Simulation summary

Mn4AlSnC2 (manganese aluminum tin carbide) [P-6m2], neutral point defect V_Al, 32-site supercell; HSE06 (remark: not the ground state); density of states within about 0.4 eV of the Fermi level: 0.343 states/eV per atom; spin polarisation near the Fermi level: 10.16 %; largest spin moment on one atom: 3.269 μB